Calculated properties

Within scalar-relativistic r2SCAN, an isolated pair of neutral Si and Mo atoms (lowest electronic state found, spin-unrestricted) is found to have a 2M_S at R = 0.2 Å of 2, a 2M_S at R = 0.25 Å of 2, a 2M_S at R = 0.3 Å of 2, a 2M_S at R = 0.35 Å of 2, a 2M_S at R = 0.4 Å of 0.00 and a 2M_S at R = 0.45 Å of 0.00.

a pair of neutral Cl and Te atoms in vacuum (lowest electronic state found, spin-unrestricted) was studied in scalar-relativistic r2SCAN, where its 2M_S at R = 0.25 Å equals 1, its 2M_S at R = 0.3 Å equals 3, its 2M_S at R = 0.35 Å equals 1, its 2M_S at R = 0.4 Å equals 1, its 2M_S at R = 0.45 Å equals 1 and its 2M_S at R = 0.5 Å equals 3.

a pair of neutral Zr and Cs atoms in vacuum (lowest electronic state found, spin-unrestricted) was studied in scalar-relativistic Hartree-Fock (remark: unlike r2SCAN's), where its 2M_S at R = 0.45 Å equals 3, its 2M_S at R = 1.2 Å equals 3, its 2M_S at R = 2.4 Å equals 5, its 2M_S at R = 2.6 Å equals 3 and its 2M_S at R = 2.8 Å equals 3.

an isolated pair of neutral Se and Ag atoms (lowest electronic state found, spin-unrestricted) was studied in scalar-relativistic r2SCAN, where its 2M_S at R = 0.3 Å equals 1, its 2M_S at R = 0.4 Å equals 1, its 2M_S at R = 0.45 Å equals 1, its 2M_S at R = 0.5 Å equals 1, its 2M_S at R = 0.6 Å equals 1 and its 2M_S at R = 0.7 Å equals 1.